r2SCAN+rVV10 predicts that a freestanding Hf0.5Zr0.5O2 membrane with (101) faces and 8 cation layers, derived from the polar oIII polymorph (Pca2_1) (polarization along c, alternating Hf and Zr planes, 1 O per 37 Å² cell on each surface replaced by 2 Cl each) (remark: not checked against measurements; the bare film is only metastable; it may have no barrier to the lower form; only metastable) has a shift in bulk-based ionization potential from the bare-slab value (averaged over both surfaces) of 1.97 eV.